Computed values

According to PBEsol, randomly placed Pd atoms on Al sites in Pd2Al3 (P-3m1, #164) (defect-to-lattice-site ratio 6.0:100, corresponding to 10% of the aluminum positions) has a typical distance from Pd to the nearest Pd of 2.76 Å, a typical distance from Pd to the nearest Al of 2.51 Å and a typical distance from Al to the nearest Al of 2.87 Å.